First-principles data

| Formula | Case | Method | Remark | Result |
|---|---|---|---|---|
| V_O near the interfaces of SiO2 on polar-terminated Al0.25Ga0.75N | 3.0 Å into the amorphous SiO2 from interface 1, the metal face, (0001), of Al0.25Ga0.75N against SiO2, total charge 0, reaction: Si-Si + H2 → Si-H + H-Si | r2SCAN + transition-state theory with a kT/h prefactor | one path at one site in one model; not checked against measurements | base-10 logarithm of the zero-point-corrected forward rate in s⁻¹ at 125 °C 6.9; base-10 logarithm of the zero-point-corrected forward rate in s⁻¹ at 400 °C 9.6; log10(k_rev/s⁻¹) with zero-point energy correction at 125 °C -9.1; log10(k_rev/s⁻¹) with zero-point energy correction at 400 °C 0.1 |
| near-interface Ge dangling bond backed by three Ge, GeO2 on Ge(001) | 1.5 Å into the Ge from interface 2, total charge 0, reaction: Ge• + H2O → Ge-OH + H | HSE06 + transition-state theory with a kT/h prefactor | one path at one site in one model; more than one step, with one saddle converged; not checked against measurements | base-10 logarithm of the zero-point-corrected forward rate in s⁻¹ at 125 °C -5.0; base-10 logarithm of the zero-point-corrected forward rate in s⁻¹ at 400 °C 2.6 |
| a Si dangling bond (backed by three O) near the interface of SiO2 on Si0.75Ge0.25(001) strained to Si | 3.6 Å into the amorphous SiO2 from interface 2, total charge 0, reaction: Si-H + NH3 → Si-NH2 + H2 | r2SCAN+rVV10 + transition-state theory with a kT/h prefactor | one path at one site in one model; the reactants have a lower arrangement; not checked against measurements | base-10 logarithm of the zero-point-corrected forward rate in s⁻¹ at 125 °C -2.3; base-10 logarithm of the zero-point-corrected forward rate in s⁻¹ at 400 °C 4.1 |
| intact O site in the near-interface region of SiO2 on Si(110) | 1.0 Å into the amorphous SiO2 from interface 2, total charge +1, reaction: H in a bond of the channel → H on the interface's O | HSE06 + transition-state theory with a kT/h prefactor | one path at one site in one model; may include a change elsewhere in the stack; not checked against measurements | base-10 logarithm of the zero-point-corrected forward rate in s⁻¹ at 125 °C -5.8; base-10 logarithm of the zero-point-corrected forward rate in s⁻¹ at 400 °C 2.1; log10(k_rev/s⁻¹) with zero-point energy correction at 125 °C -6.6; log10(k_rev/s⁻¹) with zero-point energy correction at 400 °C 1.6 |
| threefold-coordinated N with a dangling bond (bonded to three Ga) near the HfO2/GaN(0001) interface | 1.2 Å into the GaN from interface 2, the N face, (000-1), of GaN against HfO2, total charge 0, reaction: N-H → bare N + H on a nearby anion | r2SCAN + transition-state theory with a kT/h prefactor | one path at one site in one model; not checked against measurements | base-10 logarithm of the zero-point-corrected forward rate in s⁻¹ at 125 °C -9.6; base-10 logarithm of the zero-point-corrected forward rate in s⁻¹ at 400 °C -0.2; log10(k_rev/s⁻¹) with zero-point energy correction at 125 °C 9.3; log10(k_rev/s⁻¹) with zero-point energy correction at 400 °C 11.0 |
| In dangling bond with two P and one O back bonds near the interface between Al2O3 and In-terminated InP(001) | 0.4 Å into the InP from interface 2, the lower cation-terminated (001) face of InP against Al2O3, total charge +1, reaction: In-H + H in a bond of the channel → bare In + H2 | HSE06 + transition-state theory with a kT/h prefactor | one path at one site in one model; the bonds that change differ from those named; the reactants have a lower arrangement; not checked against measurements | base-10 logarithm of the zero-point-corrected forward rate in s⁻¹ at 125 °C 5.5; base-10 logarithm of the zero-point-corrected forward rate in s⁻¹ at 400 °C 8.7 |
| Ge_2Si≡Ge• defect near the interface of SiO2 on unstrained Si0.25Ge0.75(001) | 0.5 Å into the Si0.25Ge0.75 from interface 2, total charge 0, reaction: Ge-H + HF → Ge-F + H2 | r2SCAN+rVV10 + transition-state theory with a kT/h prefactor | one path at one site in one model; not checked against measurements | base-10 logarithm of the zero-point-corrected forward rate in s⁻¹ at 125 °C -5.5; base-10 logarithm of the zero-point-corrected forward rate in s⁻¹ at 400 °C 2.3 |
| V_O near the interface of amorphous SiO2 deposited on monolayer MoS2 | 3.2 Å into the amorphous SiO2 from interface 1, total charge 0, reaction: Si-Si + H2 → Si-H + H-Si | RPBE + transition-state theory with a kT/h prefactor | one path at one site in one model; may include a change elsewhere in the stack; not checked against measurements | base-10 logarithm of the zero-point-corrected forward rate in s⁻¹ at 125 °C -17.9; base-10 logarithm of the zero-point-corrected forward rate in s⁻¹ at 400 °C -5.1; log10(k_rev/s⁻¹) with zero-point energy correction at 125 °C -22.6; log10(k_rev/s⁻¹) with zero-point energy correction at 400 °C -7.8 |
| a Ge dangling bond (backed by two Si and one Ge) near the interface of SiO2 on relaxed Si0.5Ge0.5(001) | 0.5 Å into the Si0.5Ge0.5 from interface 2, total charge 0, reaction: Ge• + HCl → Ge-Cl + H | r2SCAN + transition-state theory with a kT/h prefactor | one path at one site in one model; a route with other bond changes is lower; the released atom ends up bonded, not free; not checked against measurements | base-10 logarithm of the zero-point-corrected forward rate in s⁻¹ at 125 °C 8.2; base-10 logarithm of the zero-point-corrected forward rate in s⁻¹ at 400 °C 10.4; log10(k_rev/s⁻¹) with zero-point energy correction at 125 °C -0.4; log10(k_rev/s⁻¹) with zero-point energy correction at 400 °C 5.3 |
| threefold-coordinated Ga with a dangling bond, bonded to two As and one O, near the interface of Al2O3 on the cation-terminated In0.5Ga0.5As(001) surface | 0.5 Å into the In0.5Ga0.5As from interface 1, the upper cation-terminated (001) face of In0.5Ga0.5As against Al2O3, total charge 0, reaction: Ga-H + HF → Ga-F + H2 | HISS + transition-state theory with a kT/h prefactor | one path at one site in one model; not checked against measurements | base-10 logarithm of the zero-point-corrected forward rate in s⁻¹ at 125 °C 7.7; base-10 logarithm of the zero-point-corrected forward rate in s⁻¹ at 400 °C 10.0; log10(k_rev/s⁻¹) with zero-point energy correction at 125 °C -0.3; log10(k_rev/s⁻¹) with zero-point energy correction at 400 °C 5.3 |
| near-interface Si dangling bond backed by three Si, Al2O3 on Si(001) | 0.5 Å into the Si from interface 2, the lower (001) face of Si against Al2O3, total charge 0, reaction: among the atoms of Si-Cl + H2O, a step that breaks Si-Cl, Al-O and O-H and forms Si-O, Al-Cl and O-H | HISS + transition-state theory with a kT/h prefactor | one path at one site in one model; a more direct path may be much lower; more than one step, with one saddle converged; not checked against measurements | base-10 logarithm of the zero-point-corrected forward rate in s⁻¹ at 125 °C 5.4; base-10 logarithm of the zero-point-corrected forward rate in s⁻¹ at 400 °C 8.7 |
| a regular Si-O bond near the interface of SiO2 on 4H-SiC(11-20) | 0.2 Å into the 4H-SiC from interface 1, total charge 0, reaction: Si-O + H2 → Si-H + H-O | RPBE + transition-state theory with a kT/h prefactor | one path at one site in one model; not checked against measurements | base-10 logarithm of the zero-point-corrected forward rate in s⁻¹ at 125 °C -29.1; base-10 logarithm of the zero-point-corrected forward rate in s⁻¹ at 400 °C -11.7; log10(k_rev/s⁻¹) with zero-point energy correction at 125 °C -4.0; log10(k_rev/s⁻¹) with zero-point energy correction at 400 °C 3.2 |